Calculated properties

* monoclinic ordered In0.5Ga0.5O (#11): r2SCAN meta-GGA volumetric mass density 6.45 g/cc, energy above the convex hull of competing phases 35 meV atom⁻¹, cohesive energy (E_coh) 4.39 eV atom⁻¹, DOS at EF 0.09 per eV per atom
* monoclinic NiPd2O3 (#6): r2SCAN meta-GGA volumetric mass density 7.74 g/cc, energy above the convex hull of competing phases 94 meV atom⁻¹, cohesive energy (E_coh) 4.26 eV atom⁻¹, DOS at EF 0.32 per eV per atom
* Ta2Ir5Si (I4/mmm): r2SCAN meta-GGA volumetric mass density 18.78 g/cc, energy above the convex hull of competing phases 136 meV atom⁻¹, cohesive energy (E_coh) 7.67 eV atom⁻¹, DOS at EF 0.40 per eV per atom
* hexagonal ScB3S6 (#176): r²SCAN+rVV10 volumetric mass density 2.08 g/cc, energy above the convex hull of competing phases 40 meV atom⁻¹, cohesive energy (E_coh) 5.03 eV atom⁻¹